First-principles data

PBE predicts that ordered PbS0.5Se0.5 (space group R-3m) (uniaxial strain ∥ [1-100]: -1.5%) (remark: without LO-TO splitting) has a top optical phonon of 184 cm-1.

PBEsol gives Sn2GeSiO8 (space group Pmmm) a mean electron mass of 0.22 m_e.